Formula & Space group & Case & Theory & Remark & Result \\
\hline
C2 Nb1 Si1 & P6$_3$mc & - & PBEsol & - & density ρ 4.957 g/cc; ⟨d$_{NN}$⟩ 1.954 Å; cell length a 3.185 Å; length of lattice vector c 11.06 Å; mean Nb-site bond distance (CN = 4) 2.072 Å \\
B1 Re2 & I4/mcm & - & SevenNet-l3i5 (machine-learned potential) & - & atomic volume 11.6 Å3/atom \\
Hf2 O10 Ti2 Zr1 & R3m & - & vdW-DF & doubtful: it includes the strain energy of another functional's geometry & E$_f$ -3.31 eV atom⁻¹ \\
Li2 Nb1 Se2 & P-4m2 & - & PBEsol & without LO-TO splitting & ω$_{max}$(Γ) 415 cm-1 \\
Al3 La1 O12 Sr3 Ta1 & Amm2 & -0.8% uniaxial deformation along [100] & PBEsol & - & longest center-to-vertex distance in the O coordination polyhedron 1.974 Å; average lateral strain 0.220 % \\
B2 K2 O7 V2 & P-31c & - & PBE+U & - & calculated band gap on the k-point mesh, which may exceed the true gap (0 if below 0.1 eV) 2.58 eV \\
Bi1 In1 S3 & - & two-dimensional (2D) nanosheet & HSE06@PBE & - & ionization energy 7.06 eV \\
Cr1 Li2 O4 V1 & C2/m & - & HSE06 & - & net magnetization 0.00 μ_B/atom \\
N4 Nb1 Ti2 Zr1 & Cmmm & - & LDA (VWN) & - & electronic density of states near the Fermi level (within about 0.2 eV) 0.416 states/eV per atom \\
sulvanite Cu3NbS4 & P-43m & - & r2SCAN & - & E$_f$ -0.73 eV atom⁻¹ \\
O6 Si2 Sn1 Zn1 & C2/c & - & r2SCAN & - & cell length a 10.83 Å; unit cell dimension b 9.612 Å; length of lattice vector c 5.440 Å; density ρ 4.200 g/cc; ⟨d$_{NN}$⟩ 1.707 Å; β angle of the conventional unit cell 110.1 deg \\
LiGeNbO5 & Pnma & -1% uniaxial strain along [100] & PBE & doubtful & directionally averaged hole effective mass (harmonic mean) 2.586 mₑ \\
Al1 Bi2 In1 & P3m1 & - & PBE+D3(BJ) & without LO-TO splitting & ω$_{max}$(Γ) 278 cm-1 \\
Mn1 N1 V1 & I4$_1$md & +1.5% uniaxial deformation along [100] & PBE & doubtful & length of lattice vector c 7.690 Å; density ρ 6.469 g/cc; ⟨d$_{NN}$⟩ 1.930 Å; shortest Mn–neighbor distance in the first coordination shell 1.953 Å; longest center-to-vertex distance in the Mn coordination polyhedron 2.019 Å; average lateral strain -0.587 % \\
Al1 B5 N6 & P31m & - & PBE & - & electron effective mass 0.46 mₑ \\
Si1 Sn1 & P6$_3$/mmc & - & PBE & - & electronic density of states near the Fermi level (within about 0.2 eV) 0.540 states/eV per atom; average v$_F$ 10.30 10⁵ m/s; VRH shear modulus G 22.63 GPa; E$_{VRH}$ 60.16 GPa; elastic constant C$_{11}$ 76.12 GPa; elastic constant C$_{12}$ 39.26 GPa \\
Pb4 S5 Sn1 & I4/mmm & lattice parameters set to Pb$_4$SnSe$_5$ values & PBEsol & - & ⟨d$_{NN}$⟩ 2.964 Å; mean S-site bond distance (CN = 6) 3.033 Å \\
As3 Ga7 N4 & R3m & - & PBE & - & density ρ 5.529 g/cc; ⟨d$_{NN}$⟩ 2.085 Å; cell length a 3.559 Å; length of lattice vector c 63.13 Å; mean N-site bond distance (CN = 4) 2.086 Å \\
Ge1 Hf1 O6 Sr2 & Fm-3m & - & revTPSS & doubtful & directionally averaged hole effective mass (harmonic mean) 1.121 mₑ \\
TaVSe5 & Cmmm & - & PBEsol & - & E$_f$ -0.15 eV atom⁻¹ \\
S4 Ti1 V1 & - & two-dimensional (2D) nanosheet & HSE06 & doubtful & net magnetization 0.19 μ_B/atom \\
Fe1 O6 Pb2 Ta1 & Pmm2 & (010) plane strained biaxially by +1% & PET-OMat-S (machine-learned potential) & not the ground state & atomic volume 13.6 Å3/atom \\
Al2 B3 N3 P2 & Cm & - & LDA & doubtful: it includes the strain energy of another functional's geometry & E$_f$ -0.77 eV atom⁻¹ \\
Bi1 Pt1 Y1 & P4$_2$/mmc & - & SevenNet-0 (machine-learned potential) & - & bulk elastic modulus 92 GPa \\